DFT results

Y4Au3Si (yttrium gold silicide) [Pmm2] by DFT (r2SCAN) -> average QTAIM charge of Y 1.73 e, average QTAIM charge of Au -1.79 e, average QTAIM charge of Si -1.57 e
Sc2MgRh5Si2 [P4/mbm] by DFT (r2SCAN) -> average QTAIM charge of Sc 1.68 e, average QTAIM charge of Mg 1.57 e, average QTAIM charge of Rh -1.32 e, average QTAIM charge of Si 0.84 e
CoSnSb [F-43m] by DFT (r2SCAN) -> average QTAIM charge of Co -0.36 e, average QTAIM charge of Sn 0.41 e, average QTAIM charge of Sb -0.05 e
BaHf(PO4)2 [C2/m] by DFT (r2SCAN) -> average QTAIM charge of Ba 1.73 e, average QTAIM charge of Hf 2.84 e, average QTAIM charge of P 3.89 e, average QTAIM charge of O -1.54 e
Ba2LaAlTe5 (barium lanthanum aluminum telluride) [Cmc21] by r2SCAN+rVV10 -> average QTAIM charge of Ba 1.42 e, average QTAIM charge of La 1.73 e, average QTAIM charge of Al 1.91 e, average QTAIM charge of Te -1.30 e
Rb4AsCl [I41/amd] by r2SCAN+rVV10 -> average QTAIM charge of Rb 0.72 e, average QTAIM charge of As -1.98 e, average QTAIM charge of Cl -0.90 e
CaUMo4O16 (calcium uranium molybdenum oxide) [P2/c] by DFT (r2SCAN) -> average QTAIM charge of Ca 1.68 e, average QTAIM charge of U 3.14 e, average QTAIM charge of Mo 2.82 e, average QTAIM charge of O -1.01 e
La2Co2Al intermetallic [Cmmm] by DFT (r2SCAN) -> average QTAIM charge of La 1.22 e, average QTAIM charge of Co -0.86 e, average QTAIM charge of Al -0.72 e
Cr2Pd9Sb (chromium palladium antimonide) [P4/mmm] by DFT (r2SCAN) -> average QTAIM charge of Cr 1.01 e, average QTAIM charge of Pd -0.30 e, average QTAIM charge of Sb 0.68 e
LiBrF6 [C2/m] by r2SCAN+rVV10 -> average QTAIM charge of Li 0.93 e, average QTAIM charge of Br 2.43 e, average QTAIM charge of F -0.56 e
Sr2Bi4Sb (strontium bismuth antimonide) [Fmmm] by r2SCAN+rVV10 -> average QTAIM charge of Sr 1.37 e, average QTAIM charge of Bi -0.52 e, average QTAIM charge of Sb -0.65 e
AlB2 [P6/mmm] by DFT (r2SCAN) -> average QTAIM charge of Al 2.32 e, average QTAIM charge of B -1.16 e
Ba3Zn2Sn7 [Cmmm] by DFT (r2SCAN) -> average QTAIM charge of Ba 1.20 e, average QTAIM charge of Zn -0.13 e, average QTAIM charge of Sn -0.48 e
SrAu2In2 [Pnma] by DFT (r2SCAN) -> average QTAIM charge of Sr 1.46 e, average QTAIM charge of Au -1.10 e, average QTAIM charge of In 0.37 e
YNiPd2Ga4 intermetallic [R-3m] by DFT (r2SCAN) -> average QTAIM charge of Y 1.70 e, average QTAIM charge of Ni -0.31 e, average QTAIM charge of Pd -0.89 e, average QTAIM charge of Ga 0.10 e
Sc2Ru4Ga3 intermetallic [C2/m] by DFT (r2SCAN) -> average QTAIM charge of Sc 1.53 e, average QTAIM charge of Ru -0.86 e, average QTAIM charge of Ga 0.13 e
Sr2Au4SnSi3 (strontium gold tin silicide) [P-4m2] by DFT (r2SCAN) -> average QTAIM charge of Sr 1.43 e, average QTAIM charge of Au -1.03 e, average QTAIM charge of Sn 0.40 e, average QTAIM charge of Si 0.28 e
Mg6Ag10Ga intermetallic [P-31m] by DFT (r2SCAN) -> average QTAIM charge of Mg 1.56 e, average QTAIM charge of Ag -0.86 e, average QTAIM charge of Ga -0.70 e
Li2LaAtO6 [R-3] by DFT (r2SCAN) -> average QTAIM charge of Li 0.90 e, average QTAIM charge of La 2.27 e, average QTAIM charge of At 3.35 e, average QTAIM charge of O -1.24 e
Cr2Rh3 [I4/mmm] by DFT (r2SCAN) -> average QTAIM charge of Cr 0.83 e, average QTAIM charge of Rh -0.55 e
Sc3Rh4Bi intermetallic [R-3m] by DFT (r2SCAN) -> average QTAIM charge of Sc 1.58 e, average QTAIM charge of Rh -1.17 e, average QTAIM charge of Bi -0.04 e
Cs4La6OsBr13 (cesium lanthanum osmium bromide) [P-1] by r2SCAN+rVV10 -> average QTAIM charge of Cs 0.86 e, average QTAIM charge of La 1.57 e, average QTAIM charge of Os -2.66 e, average QTAIM charge of Br -0.79 e
KB3H8 [Cmcm] by DFT (r2SCAN) -> average QTAIM charge of K 0.89 e, average QTAIM charge of B 1.37 e, average QTAIM charge of H -0.62 e
KCuPuSe3 (potassium copper plutonium selenide) [Cmcm] by r2SCAN+rVV10 -> average QTAIM charge of K 0.82 e, average QTAIM charge of Cu 0.35 e, average QTAIM charge of Pu 1.78 e, average QTAIM charge of Se -0.98 e
CoP4O12 [P-1] by r2SCAN+U -> average QTAIM charge of Co 1.94 e, average QTAIM charge of P 3.87 e, average QTAIM charge of O -1.45 e
Co2Ni3Rh intermetallic [C2/m] by DFT (r2SCAN) -> average QTAIM charge of Co 0.19 e, average QTAIM charge of Ni -0.01 e, average QTAIM charge of Rh -0.35 e
Ti4Rh7Si6 (titanium rhodium silicide) [Im-3m] by DFT (r2SCAN) -> average QTAIM charge of Ti 1.55 e, average QTAIM charge of Rh -1.12 e, average QTAIM charge of Si 0.27 e
MgZn2SeO6 [C2/c] by DFT (r2SCAN) -> average QTAIM charge of Mg 1.76 e, average QTAIM charge of Zn 1.37 e, average QTAIM charge of Se 2.91 e, average QTAIM charge of O -1.23 e
C24H36CoN2O8 [P1] by r2SCAN+rVV10 -> average QTAIM charge of N -1.07 e, average QTAIM charge of H 0.15 e, average QTAIM charge of Co 1.35 e, average QTAIM charge of C 0.23 e, average QTAIM charge of O -1.24 e
CaLaGa2 intermetallic [P4/mmm] by DFT (r2SCAN) -> average QTAIM charge of Ca 1.31 e, average QTAIM charge of La 1.18 e, average QTAIM charge of Ga -1.25 e
GaBr2 [R3c] by r2SCAN+rVV10 -> average QTAIM charge of Ga 1.06 e, average QTAIM charge of Br -0.53 e
CrAu8Ga2 intermetallic [C2/m] by DFT (r2SCAN) -> average QTAIM charge of Cr 1.03 e, average QTAIM charge of Au -0.31 e, average QTAIM charge of Ga 0.74 e